Calculated properties

PET-OMat-S (machine-learned potential) gives Pb6Sn2Se3Te5 in Amm2 ((001)-plane biaxial strain: -1%) a V/N of 32.4 Å³/atom.